Crystal & Symmetry & Functional & Remark & E$_{mix}$ (ref. MgLa$_{2}$SiO$_{6}$ and MgIn$_{2}$SiO$_{6}$, both I4/m) [meV per atom] \\
\hline
MgLaInSiO6 & I-4 & GGA-PBEsol & doubtful: the cell and its end members may not have kept one structure & 7.234 \\